Relaxed structures from a DFT study of interstitial O near the interface of Al2O3 on Ga-terminated GaAs(001)

They can include metastable forms and reference structures, such as a clean host or a free molecule. Learned potentials proposed many of the starting structures, and made any amorphous part.

A periodic cell (Al56As48Ga56H2O96), relaxed in r2SCAN:
258
Lattice="11.3358 0 0 0 11.3358 0 -0.0466 0.1965 31.2178" pbc="T T T"
O 0.947 6.614 0.059
Ga 8.558 8.749 0.129
Ga 8.203 2.768 0.241
Ga 2.764 9.051 0.215
O 1.855 4.173 0.309
Ga 0.133 11.246 0.305
Ga 5.791 5.471 0.353
Ga 5.37 0.539 0.483
Ga 2.915 2.887 0.896
As 9.793 4.332 1.428
As 7.027 7.277 1.486
As 1.636 7.34 1.576
As 9.908 10.01 1.708
As 4.219 10.182 1.756
As 1.366 1.35 1.863
As 7.068 1.476 1.885
As 4.431 4.353 1.985
Ga 8.432 5.768 2.94
Ga 11.291 2.984 2.975
Ga 11.304 8.508 3.042
Ga 5.635 8.625 3.03
Ga 2.834 5.776 3.096
Ga 8.518 0.025 3.196
Ga 2.802 0.069 3.3
Ga 5.778 2.93 3.363
As 9.902 1.574 4.49
As 1.374 4.349 4.465
As 9.873 7.113 4.45
As 4.223 7.234 4.503
As 7.045 9.968 4.542
As 4.242 1.513 4.639
As 7.168 4.434 4.6
As 1.359 9.919 4.554
Ga 11.302 0.1 5.903
Ga 11.303 5.744 5.913
Ga 5.64 5.807 5.934
Ga 8.483 8.543 5.922
Ga 5.659 0.071 6
Ga 8.527 2.947 5.98
Ga 2.778 2.951 5.962
Ga 2.808 8.58 5.982
As 4.223 4.376 7.341
As 9.891 10.006 7.317
As 1.377 1.493 7.358
As 7.078 1.527 7.366
As 9.922 4.347 7.389
As 1.375 7.161 7.359
As 7.056 7.176 7.381
As 4.22 9.999 7.39
Ga 2.797 0.082 8.794
Ga 8.492 0.085 8.755
Ga 5.629 2.94 8.769
Ga 11.304 2.905 8.792
Ga 8.468 5.742 8.791
Ga 2.811 5.771 8.775
Ga 5.64 8.594 8.803
Ga 11.306 8.607 8.772
As 4.224 1.506 10.181
As 9.884 1.48 10.208
As 1.396 4.336 10.154
As 7.043 4.334 10.216
As 4.203 7.195 10.212
As 9.871 7.191 10.178
As 1.384 10.005 10.228
As 7.076 10.026 10.172
Ga -0.015 5.768 11.545
Ga 5.661 0.088 11.592
Ga 2.777 2.915 11.571
Ga 8.43 2.863 11.63
Ga 5.63 5.788 11.62
Ga 8.459 8.607 11.61
Ga 11.308 0.094 11.656
Ga 2.797 8.593 11.685
As 4.167 4.345 12.949
As 9.918 4.317 12.916
As 1.398 1.537 13.048
As 1.345 7.127 13.049
As 7.005 7.257 13.039
As 4.277 10.041 13.039
As 7.013 1.458 13.099
As 9.893 9.978 13.053
Ga 8.504 5.76 14.234
Ga 2.902 0.165 14.434
Ga 5.504 2.946 14.4
Ga 11.294 2.986 14.437
Ga 2.794 5.7 14.443
Ga -0.016 8.586 14.499
Ga 8.447 11.314 14.5
Ga 5.56 8.608 14.595
As 7.006 4.445 15.563
As 9.883 1.496 15.795
As 9.84 7.044 15.818
As 1.594 9.972 15.772
As 4.011 7.193 15.888
As 4.129 1.651 15.985
As 1.371 4.318 15.955
As 7.094 9.955 16.087
Ga 8.228 2.897 16.881
Ga 0.232 0.193 16.967
Ga 5.625 5.814 17.03
Ga 5.815 0.398 17.223
Ga 0.165 5.978 17.319
Ga 8.207 8.015 17.341
Ga 2.381 2.723 17.608
Ga 2.642 8.588 17.686
O 6.998 1.782 17.87
O 6.665 7.153 17.944
O 0.902 7.682 17.897
H 5.033 4.743 18.012
O 1.292 1.237 18.186
O 8.697 3.708 18.443
O 11.167 10.407 18.415
O 4.309 8.395 18.632
O 4.778 11.237 18.683
Al 11.102 8.702 18.808
O 11.248 5.084 18.917
O 9.425 8.001 18.855
O 2.823 3.888 19.004
O 2.316 9.981 19.215
Al 7.532 2.434 19.49
Al 5.807 7.614 19.531
Al 1.113 11.29 19.557
Al 10.019 3.877 19.67
Al 4.022 9.747 19.787
Al 5.193 0.792 20.108
O 6.374 3.776 20.072
Al 4.375 4.046 20.092
Al 1.374 4.752 20.126
O 4.905 6.049 20.206
O 6.906 0.759 20.304
O 9.125 2.304 20.291
O 0.333 3.168 20.344
O 1.877 6.597 20.281
O 7.325 6.909 20.398
O 6.063 9.307 20.413
Al 8.866 7.686 20.573
O -0.017 8.603 20.583
O 4.338 2.233 20.698
Al 7.213 5.197 20.807
O 10.885 11.276 20.76
O 9.029 4.913 20.85
O 1.844 0.884 21.003
Al 3.459 6.686 21.047
O 8.727 9.367 21.1
O 3.833 8.437 21.155
Al 7.317 10.498 21.188
O 4.269 11.015 21.181
Al 9.724 1.121 21.339
O 3.075 4.653 21.287
Al 0.568 7.075 21.406
O 0.296 5.293 21.643
Al 10.396 9.799 21.584
Al 0.887 2.212 21.672
Al 3.375 1.183 21.83
O 9.878 7.14 22.033
O 8.546 0.245 22.212
Al 5.002 9.266 22.257
Al 9.976 5.263 22.38
O 6.728 5.201 22.522
O 10.75 1.838 22.605
O 2.151 2.739 22.827
O 6.455 10.318 22.827
O 3.53 6.551 22.922
O 1.041 7.682 23.018
O 6.017 7.86 23.038
Al 2.962 4.477 23.05
O 6.651 2.112 23.258
O 9.004 3.853 23.301
Al 5.367 6.172 23.349
O 10.739 9.687 23.32
O 3.973 0.849 23.465
Al 7.212 3.796 23.511
O 3.702 9.4 23.605
Al 7.634 0.345 23.741
O 4.606 4.367 23.654
Al 10.636 7.627 23.819
Al 2.63 7.911 23.811
Al 9.821 2.449 23.985
O 10.617 5.832 24.005
Al 7.125 8.853 24.079
O 1.475 0.678 24.274
Al 5.314 1.631 24.284
Al 0.364 10.662 24.48
Al 3.06 10.891 24.465
Al 1.522 2.562 24.633
O 1.997 4.447 24.57
O 8.23 10.189 24.553
O 8.759 7.807 24.663
O 8.742 1.386 24.825
O 11.141 3.077 24.93
O 1.744 9.683 25.035
O 5.267 6.278 25.104
O 6.399 0.49 25.195
O 6.804 4.218 25.157
Al 10.856 4.791 25.357
O 4.666 2.642 25.545
Al 4.993 4.449 25.461
O 2.302 7.178 25.488
Al 9.458 9.386 25.499
O 10.997 8.173 25.569
O 6.103 8.951 25.61
O 10.586 10.777 25.829
O 3.965 11.384 25.94
Al 2.203 5.457 26.041
O 9.374 5.115 26.291
Al 5.855 7.334 26.346
Al 1.311 8.456 26.253
Al 7.772 1.137 26.398
O 2.008 2.295 26.384
Al 5.629 10.518 26.363
Al 8.958 7.081 26.471
Al 3.68 1.717 26.624
Al 7.592 4.565 26.72
O 3.699 4.851 26.685
O 0.574 5.238 26.716
O 7.337 6.5 26.814
O 7.881 2.763 27.023
O 8.833 8.899 27.079
O 4.628 7.243 27.592
Al 10.54 11.102 27.557
O 6.687 11.471 27.592
O 9.067 0.689 27.801
O 5.979 4.54 27.755
O 2.073 9.002 27.785
O 4.824 9.823 27.837
Al 0.896 2.321 27.865
O 10.655 3.141 27.945
O 0.705 0.54 28.031
Al 10.411 5.142 28.008
O 9.957 6.909 27.954
O 4.381 1.627 28.215
Al 4.399 5.572 28.268
Al 9.003 2.655 28.391
Al 3.741 8.524 28.401
O 10.976 9.695 28.518
O 8.549 4.514 28.673
Al 9.61 8.544 28.716
Al 4.838 11.28 28.785
Al 1.415 10.36 28.915
O 2.849 5.723 29.041
O 1.913 2.768 29.167
Al 7.697 11.48 29.184
Al 6.872 4.821 29.255
O 3.052 11.25 29.336
Al 3.164 1.698 29.533
O 11.265 5.261 29.567
O 8.396 9.88 29.695
O 5.554 5.927 29.757
O 8.294 1.876 29.868
Al 1.624 5.334 30.145
O 3.636 8.522 30.101
O 6.04 11.454 30.079
H 10.742 0.936 30.404
O 9.55 7.702 30.399
O 1.196 10.139 30.713
O 6.941 4.248 30.92
O 4.031 1.98 31.033
Ga 10.477 6.194 30.971

A periodic cell (Al56As48Ga56H2O96), relaxed in r2SCAN:
258
Lattice="11.3358 0 0 0 11.3358 0 -0.0466 0.1965 31.2178" pbc="T T T"
Ga 8.595 8.691 0.129
O 0.83 6.821 0.239
Ga 8.194 2.77 0.256
O 1.727 4.05 0.257
Ga 5.787 5.502 0.333
Ga 2.738 9.003 0.254
Ga 0.139 11.24 0.335
Ga 5.328 0.56 0.488
Ga 2.869 2.896 0.985
As 9.812 4.315 1.411
As 7.033 7.276 1.502
As 1.587 7.409 1.704
As 9.902 10.002 1.719
As 4.209 10.183 1.756
As 1.349 1.326 1.929
As 7.032 1.492 1.888
As 4.396 4.407 1.971
Ga 8.451 5.764 2.928
Ga 11.259 2.981 2.996
Ga 5.635 8.636 3.037
Ga 2.805 5.811 3.139
Ga 11.303 8.574 3.142
Ga 8.495 0.03 3.187
Ga 2.809 0.052 3.336
Ga 5.745 2.966 3.351
As 9.875 1.573 4.505
As 1.356 4.349 4.483
As 9.856 7.124 4.473
As 4.219 7.254 4.526
As 4.236 1.532 4.649
As 7.158 4.45 4.593
As 1.356 9.961 4.635
As 7.037 9.978 4.553
Ga 11.286 0.134 5.945
Ga 5.638 5.821 5.942
Ga 11.289 5.753 5.926
Ga 8.466 8.548 5.938
Ga 5.652 0.087 6.007
Ga 2.764 2.959 5.976
Ga 8.501 2.957 5.982
Ga 2.806 8.59 6.019
As 4.216 4.386 7.348
As 9.878 10.015 7.334
As 1.366 1.517 7.39
As 7.067 1.538 7.381
As 9.904 4.354 7.396
As 1.365 7.164 7.377
As 7.043 7.187 7.401
As 4.218 10.018 7.409
Ga 2.787 0.094 8.809
Ga 8.482 0.094 8.767
Ga 5.617 2.95 8.778
Ga 11.288 2.925 8.81
Ga 2.804 5.776 8.786
Ga 8.458 5.751 8.801
Ga 5.631 8.606 8.819
Ga 11.295 8.616 8.783
As 4.215 1.517 10.195
As 9.873 1.49 10.22
As 1.387 4.349 10.169
As 7.033 4.342 10.226
As 4.193 7.204 10.223
As 9.862 7.199 10.189
As 1.376 10.011 10.239
As 7.068 10.036 10.187
Ga 5.652 0.097 11.601
Ga 2.767 2.924 11.579
Ga 8.419 2.871 11.636
Ga 5.622 5.797 11.626
Ga 11.312 5.779 11.556
Ga 8.451 8.614 11.619
Ga 11.3 0.102 11.662
Ga 2.788 8.6 11.692
As 9.909 4.324 12.922
As 4.16 4.353 12.957
As 6.998 7.263 13.047
As 4.27 10.046 13.046
As 1.39 1.543 13.055
As 7.005 1.465 13.108
As 1.339 7.135 13.058
As 9.887 9.984 13.059
Ga 8.497 5.767 14.238
Ga 2.895 0.17 14.435
Ga 5.497 2.952 14.403
Ga 11.285 2.992 14.439
Ga 2.785 5.704 14.447
Ga -0.021 8.594 14.502
Ga 8.44 11.32 14.502
Ga 5.555 8.614 14.6
As 7.001 4.448 15.568
As 9.879 1.499 15.797
As 9.839 7.048 15.819
As 1.592 9.975 15.773
As 4.01 7.191 15.893
As 4.126 1.651 15.988
As 1.366 4.318 15.955
As 7.092 9.958 16.09
Ga 8.225 2.898 16.881
Ga 0.228 0.195 16.964
Ga 5.626 5.815 17.036
Ga 5.814 0.399 17.222
Ga 0.164 5.98 17.314
Ga 8.21 8.02 17.34
Ga 2.382 2.72 17.599
Ga 2.649 8.581 17.676
O 6.995 1.783 17.874
O 6.67 7.154 17.945
O 0.906 7.681 17.893
H 5.037 4.746 18.026
O 1.291 1.237 18.181
O 8.699 3.707 18.444
O 11.166 10.408 18.413
O 4.316 8.394 18.635
O 4.783 11.233 18.685
Al 11.107 8.702 18.803
O 11.251 5.087 18.915
O 9.431 8.002 18.855
O 2.827 3.885 18.993
O 2.317 9.978 19.209
Al 7.538 2.434 19.489
Al 5.817 7.617 19.532
Al 1.117 11.287 19.546
Al 10.025 3.876 19.664
Al 4.02 9.748 19.782
Al 5.203 0.788 20.107
O 6.382 3.776 20.074
Al 4.383 4.044 20.077
Al 1.381 4.751 20.114
O 4.918 6.055 20.21
O 6.916 0.756 20.308
O 9.13 2.304 20.291
O 0.338 3.168 20.332
O 1.883 6.598 20.271
O 7.338 6.91 20.397
O 6.071 9.306 20.424
Al 8.877 7.687 20.572
O -0.013 8.601 20.58
O 4.346 2.231 20.692
O 9.04 4.91 20.85
Al 7.226 5.198 20.802
O 10.892 11.277 20.758
O 1.853 0.878 20.99
Al 3.465 6.692 21.034
O 8.736 9.366 21.103
O 3.831 8.443 21.155
Al 7.327 10.497 21.191
O 4.277 11.013 21.182
Al 9.731 1.12 21.336
O 3.079 4.653 21.267
Al 0.577 7.074 21.398
O 0.309 5.29 21.64
Al 10.405 9.8 21.584
Al 0.893 2.204 21.652
Al 3.379 1.185 21.823
O 9.888 7.137 22.034
O 8.561 0.241 22.216
Al 5.011 9.274 22.245
Al 9.989 5.26 22.377
O 6.752 5.204 22.52
O 10.762 1.84 22.599
O 2.167 2.726 22.802
O 6.465 10.324 22.832
O 3.54 6.548 22.908
Al 2.975 4.474 23.023
O 1.051 7.682 23.01
O 6.027 7.867 23.028
O 6.667 2.106 23.254
O 9.017 3.848 23.303
Al 5.383 6.18 23.324
O 10.747 9.685 23.32
O 3.979 0.842 23.459
Al 7.225 3.792 23.504
O 4.622 4.366 23.615
O 3.714 9.398 23.603
Al 7.649 0.335 23.744
Al 10.65 7.622 23.814
Al 2.643 7.908 23.796
Al 9.83 2.439 23.982
O 10.632 5.826 24.004
Al 7.128 8.849 24.085
O 1.479 0.674 24.267
Al 5.33 1.614 24.269
O 2.016 4.43 24.543
Al 0.37 10.656 24.483
Al 3.069 10.886 24.459
Al 1.533 2.555 24.6
O 8.238 10.178 24.561
O 8.761 7.796 24.671
O 8.754 1.379 24.829
O 11.154 3.066 24.926
O 1.755 9.684 25.035
O 5.285 6.279 25.079
O 6.409 0.482 25.197
O 6.806 4.208 25.15
Al 4.997 4.446 25.408
Al 10.859 4.781 25.354
O 4.672 2.638 25.515
O 2.31 7.171 25.471
Al 9.469 9.372 25.503
O 11.011 8.172 25.559
O 6.101 8.945 25.621
O 10.595 10.766 25.837
O 3.973 11.385 25.939
Al 2.224 5.445 26.007
Al 1.324 8.451 26.244
O 9.374 5.1 26.285
Al 5.842 7.323 26.346
Al 7.774 1.128 26.404
O 2.015 2.285 26.365
Al 5.63 10.514 26.371
Al 8.951 7.07 26.468
Al 3.693 1.721 26.6
O 3.732 4.85 26.636
Al 7.588 4.548 26.716
O 0.6 5.205 26.703
O 7.33 6.489 26.818
O 7.883 2.754 27.025
O 8.846 8.888 27.086
O 4.598 7.223 27.589
Al 10.523 11.07 27.571
O 6.663 11.484 27.604
O 9.055 0.668 27.802
Al 0.851 2.277 27.768
O 6.013 4.521 27.785
O 2.074 8.994 27.78
O 4.814 9.834 27.849
O 10.643 3.11 27.912
O 9.977 6.892 27.932
O 0.692 0.529 28.031
Al 10.393 5.13 28.003
O 4.337 1.675 28.216
Al 4.462 5.524 28.256
Al 8.994 2.637 28.399
Al 3.744 8.529 28.407
O 10.977 9.678 28.538
O 8.586 4.505 28.68
Al 9.617 8.51 28.729
Al 4.818 11.31 28.777
Al 1.408 10.334 28.935
O 1.84 2.832 29.115
O 2.966 5.399 29.085
Al 7.681 11.468 29.208
Al 6.923 4.858 29.271
O 3.016 11.292 29.307
Al 3.125 1.726 29.534
O -0.001 5.195 29.518
O 5.634 6.004 29.736
O 8.392 9.866 29.711
Al 1.665 4.59 29.809
O 8.29 1.864 29.875
O 3.593 8.524 30.098
O 6.007 11.48 30.08
H 10.783 0.953 30.424
O 9.538 7.626 30.369
O 1.207 10.145 30.73
O 6.935 4.252 30.921
O 3.959 2.001 31.042
Ga 10.619 6.155 30.96

A periodic cell (Al56As48Ga56H2O96), relaxed in r2SCAN:
258
Lattice="11.3358 0 0 0 11.3358 0 -0.0466 0.1965 31.2178" pbc="T T T"
Ga 8.595 8.738 0.14
Ga 8.128 2.706 0.236
O 1.818 4.188 0.264
Ga 5.81 5.513 0.34
Ga 0.173 11.181 0.281
Ga 5.161 0.342 0.485
Ga 2.866 2.922 0.909
As 9.821 4.328 1.37
As 7.067 7.3 1.526
As 9.97 10.01 1.738
As 1.396 1.318 1.894
As 6.937 1.368 1.867
As 4.416 4.415 1.958
As 2.284 8.065 2.05
As 4.05 9.912 2.071
Ga 0.006 3.041 2.938
Ga 8.544 5.808 2.921
Ga 8.57 0.074 3.192
Ga 3.06 5.973 3.228
Ga 5.77 8.603 3.21
Ga 0.177 8.774 3.221
Ga 5.798 2.994 3.329
Ga 2.816 0.152 3.458
As 1.455 4.471 4.413
As 10.022 7.19 4.419
As 9.949 1.644 4.495
As 7.236 4.474 4.581
As 7.16 10.032 4.614
As 4.316 1.601 4.687
As 4.412 7.264 4.745
As 1.404 10.114 4.829
Ga 0.043 5.8 5.92
Ga 8.617 8.591 5.943
Ga 5.731 0.135 6.04
Ga 8.573 3.001 5.982
Ga 2.838 3.065 5.961
Ga 11.303 0.266 6.052
Ga 5.8 5.799 6.066
Ga 2.888 8.646 6.096
As 1.445 1.635 7.418
As 7.143 1.587 7.402
As 4.294 4.413 7.404
As 9.981 4.404 7.392
As 1.431 7.201 7.406
As 7.195 7.234 7.436
As 9.944 10.071 7.392
As 4.306 10.077 7.455
Ga 8.529 0.134 8.805
Ga 2.852 0.16 8.825
Ga 0.015 2.998 8.841
Ga 5.683 2.97 8.817
Ga 2.872 5.819 8.816
Ga 8.563 5.786 8.839
Ga 5.726 8.641 8.835
Ga 0.033 8.657 8.815
As 9.936 1.535 10.232
As 4.276 1.552 10.229
As 1.449 4.402 10.201
As 7.104 4.379 10.239
As 4.269 7.245 10.233
As 9.941 7.239 10.224
As 7.128 10.073 10.221
As 1.444 10.063 10.251
Ga 5.699 0.121 11.628
Ga 2.815 2.955 11.6
Ga 0.038 5.818 11.59
Ga 5.68 5.823 11.637
Ga 8.508 8.642 11.642
Ga 0.013 0.136 11.675
Ga 8.473 2.899 11.654
Ga 2.85 8.637 11.7
As 9.96 4.352 12.932
As 4.21 4.382 12.963
As 7.052 1.493 13.12
As 1.434 1.571 13.067
As 1.396 7.173 13.07
As 7.045 7.29 13.056
As 9.936 10.016 13.072
As 4.316 10.073 13.065
Ga 8.534 5.783 14.242
Ga 2.927 0.188 14.446
Ga -0.014 3.012 14.45
Ga 5.531 2.97 14.411
Ga 2.827 5.725 14.452
Ga 0.015 8.612 14.512
Ga 8.476 11.339 14.514
Ga 5.591 8.628 14.608
As 7.033 4.468 15.565
As 9.908 1.521 15.803
As 9.865 7.064 15.818
As 1.619 9.991 15.777
As 4.036 7.216 15.889
As 4.152 1.667 15.989
As 1.402 4.334 15.956
As 7.12 9.971 16.094
Ga 8.236 2.905 16.878
Ga 0.241 0.198 16.961
Ga 5.637 5.823 17.023
Ga 5.822 0.396 17.225
Ga 0.176 5.975 17.316
Ga 8.215 8.021 17.335
Ga 2.393 2.714 17.599
Ga 2.643 8.589 17.681
O 7.006 1.78 17.856
O 6.67 7.164 17.938
O 0.909 7.68 17.888
H 5.039 4.754 17.997
O 1.301 1.232 18.181
O 8.683 3.716 18.443
O 11.167 10.398 18.398
O 4.303 8.38 18.629
O 4.77 11.235 18.675
O 9.427 7.986 18.847
Al 11.102 8.693 18.797
O 11.244 5.071 18.906
O 2.827 3.878 18.99
O 2.315 9.97 19.203
Al 7.52 2.424 19.48
Al 5.8 7.604 19.524
Al 1.108 11.275 19.544
Al 10.012 3.863 19.659
Al 4.021 9.737 19.779
Al 5.176 0.785 20.107
O 6.356 3.759 20.061
Al 4.359 4.031 20.092
Al 1.366 4.734 20.119
O 4.889 6.036 20.208
O 6.891 0.748 20.29
O 9.115 2.284 20.269
O 0.322 3.15 20.326
O 1.856 6.584 20.267
O 7.313 6.889 20.387
O 6.046 9.296 20.392
Al 8.853 7.667 20.557
O -0.025 8.589 20.571
O 4.318 2.22 20.701
O 10.865 11.258 20.74
O 9.015 4.89 20.839
Al 7.202 5.177 20.793
O 1.826 0.859 20.991
Al 3.437 6.684 21.031
O 3.811 8.432 21.146
O 8.707 9.348 21.079
Al 7.295 10.479 21.172
O 4.255 11.002 21.174
Al 9.7 1.097 21.319
O 3.039 4.633 21.267
Al 0.545 7.054 21.393
O 0.279 5.269 21.632
Al 10.376 9.78 21.562
Al 0.862 2.184 21.654
Al 3.349 1.169 21.827
O 9.864 7.117 22.011
O 8.525 0.221 22.197
Al 4.97 9.258 22.255
Al 9.957 5.234 22.366
O 6.715 5.176 22.506
O 10.726 1.811 22.585
O 2.133 2.704 22.805
O 6.428 10.303 22.81
O 3.503 6.533 22.901
Al 2.927 4.454 23.026
O 1.014 7.654 23.006
O 5.989 7.844 23.007
O 6.62 2.075 23.244
O 8.976 3.817 23.282
Al 5.344 6.153 23.306
O 10.709 9.653 23.294
O 3.94 0.812 23.459
Al 7.186 3.761 23.493
O 4.579 4.338 23.6
O 3.674 9.375 23.605
Al 7.607 0.31 23.724
Al 10.604 7.6 23.793
Al 2.6 7.883 23.803
Al 9.789 2.41 23.968
O 10.585 5.805 23.987
Al 7.095 8.817 24.064
O 1.438 0.648 24.259
Al 5.288 1.585 24.27
O 1.965 4.418 24.542
O 8.198 10.151 24.535
Al 0.322 10.633 24.455
Al 3.019 10.864 24.461
Al 1.495 2.532 24.61
O 8.71 7.765 24.641
O 8.705 1.353 24.81
O 11.114 3.044 24.898
O 1.698 9.65 25.014
O 6.766 4.18 25.137
O 5.253 6.25 25.056
O 6.365 0.444 25.186
Al 10.825 4.752 25.33
Al 4.959 4.416 25.391
O 4.637 2.609 25.515
O 2.259 7.142 25.473
O 10.946 8.136 25.545
Al 9.413 9.336 25.488
O 6.066 8.919 25.596
O 10.529 10.744 25.788
O 3.926 11.361 25.938
Al 2.174 5.416 26.028
Al 1.256 8.42 26.225
O 9.332 5.065 26.256
Al 5.828 7.292 26.312
Al 7.72 1.087 26.383
O 1.979 2.274 26.361
Al 8.916 7.02 26.45
Al 5.581 10.479 26.358
Al 3.651 1.706 26.613
O 3.695 4.817 26.613
Al 7.542 4.509 26.712
O 0.54 5.181 26.693
O 7.295 6.442 26.799
O 7.806 2.709 27.004
O 8.769 8.83 27.058
Al 10.48 11.08 27.51
O 4.597 7.196 27.55
O 6.617 11.435 27.597
O 2.027 8.97 27.74
O 8.998 0.64 27.776
Al 0.839 2.291 27.818
O 10.576 3.05 27.848
O 5.942 4.49 27.771
O 4.762 9.785 27.826
O 9.925 6.844 27.937
O 0.645 0.513 27.978
Al 10.334 5.054 27.968
O 4.322 1.615 28.22
Al 4.401 5.512 28.214
Al 3.693 8.47 28.348
Al 8.939 2.586 28.361
O 10.922 9.647 28.41
O 8.498 4.456 28.624
Al 9.578 8.496 28.677
Al 1.365 10.349 28.842
Al 4.738 11.245 28.768
O 2.841 5.566 28.938
O 1.834 2.757 29.14
Al 7.612 11.435 29.192
Al 6.853 4.806 29.252
O 2.954 11.244 29.295
Al 3.084 1.684 29.528
O 11.154 5.002 29.527
O 5.563 5.947 29.743
O 8.367 9.875 29.718
O 8.219 1.823 29.85
Al 1.565 5.2 29.993
O 3.495 8.445 30.039
O 5.923 11.368 30.089
H 10.842 0.959 30.411
O 9.521 7.683 30.362
O 1.039 9.987 30.587
O 0.957 6.853 30.679
Ga 10.559 6.201 30.837
O 6.935 4.249 30.922
Ga 1.964 8.356 30.944
O 3.926 1.892 31.066
